Compound & Symmetry & Functional & E$_{form}$ [eV per atom] & lab value \\
\hline
O$_6$RaSrZr$_2$ & P4/mmm, No. 123 & r2SCAN+rVV10 & -3.6 & - \\
FeB-type lanthanum monosilicide & - & r2SCAN & -0.8 & formation enthalpy = -130 kJ/mol (298 K) \\
BeCs$_2$Na$_2$P$_2$ & R$\bar{3}$m, No. 166 & r2SCAN & -0.4 & - \\
LiZn$_3$ & P6$_3$/mmc, No. 194 & r2SCAN & -0.2 & - \\
TaON & I41md & r2SCAN & -2.1 & - \\
Li2IrSn & F-43m & r2SCAN & -0.4 & - \\
MnF$_2$ (manganese(II) fluoride) & Fm$\bar{3}$m, No. 225 & r2SCAN+U & -2.9 & MnF2 (P42/mnm): formation enthalpy = -190 kcal/mol (298 K) \\
CSTi$_2$ & P6$_3$/mmc, No. 194 & r2SCAN+rVV10 & -1.5 & - \\
Ca$_2$GaO$_6$Sb & P2$_1$/c, No. 14 & r2SCAN & -2.5 & - \\
Hg$_2$Li$_4$MgPd & I4/mmm, No. 139 & r2SCAN & -0.3 & - \\
I$_8$MgPb$_3$ & R$\bar{3}$m, No. 166 & optB86b-vdW & -0.7 & - \\
NaOTl & C2/m, No. 12 & r2SCAN+rVV10 & -1.1 & - \\